First-principles data

r²SCAN+U+rVV10 run on rhombohedral Cs2RbMn3Cl9 (space group R-3m, no. 166) finished: electron effective mass = 6.70 m_e
r²SCAN run on LiY4AgO8 (space group Cmmm) finished: electron effective mass = 1.40 m_e
r²SCAN run on K2BiPuO6 (space group Fm-3m) finished: electron effective mass = 8.70 m_e
r²SCAN+rVV10 run on orthorhombic C14H8N6O4Pb (space group P2_12_12, no. 18) finished: electron effective mass = 5.40 m_e
r²SCAN+rVV10 run on orthorhombic CsHI (space group Immm, no. 71) finished: electron effective mass = 0.82 m_e
r²SCAN run on wurtzite-stannite copper cadmium germanium sulfide (space group Pmn2_1, no. 31) finished: electron effective mass = 0.17 m_e
r²SCAN+rVV10 run on trigonal CsBiGeI6 (space group P312, no. 149) finished: electron effective mass = 2.00 m_e
r²SCAN+rVV10 run on hexagonal Cs3OsN3 (space group P6_3/m, no. 176) finished: electron effective mass = 4.30 m_e
r²SCAN+rVV10 run on RbEuPSe4 (space group P21/m) finished: electron effective mass = 1.00 m_e
r²SCAN run on Zn3Ga2Se6 (space group R3) finished: electron effective mass = 0.19 m_e
r²SCAN+rVV10 run on rhombohedral BiCmTe3 (space group R3m, no. 160) finished: electron effective mass = 0.90 m_e
r²SCAN+rVV10 run on elpasolite Cs2NaLuCl6 (space group Fm-3m) finished: electron effective mass = 1.40 m_e